| formula | symmetry | system | theory | remark | defect level E(+1/0) − Ev, (001) biaxial strain of +2% [eV] |
|---|---|---|---|---|---|
| rutile SnO2 | P42/mnm | Au on Sn's site, in its lowest form at each charge | HSE06 hybrid DFT | the supercell may bias an open shell's anisotropy; a doubtful electronic state; it may have changed its form; not checked against measurements | 1.719 |